{"formula": "MnCo2Al3", "sg": "P-3m1", "xc": "DFT (r2SCAN)", "formation energy per atom [eV/atom]": -0.40}
{"formula": "CuNbO4", "sg": "P21/m", "xc": "DFT (r2SCAN)", "average volume per atom [Å3/atom]": 11.9}
{"formula": "Bi2O3", "sg": "R32", "xc": "DFT (r2SCAN)", "formation energy per atom [eV/atom]": -1.09, "experiment": "Bi2O3 (P21/c): formation enthalpy = -577 kJ/mol (298 K)"}
{"formula": "CaMg2Se3", "sg": "I4/mmm", "case": "(110)-oriented surface", "xc": "r2SCAN+rVV10", "surface energy [J/m²]": 0.47}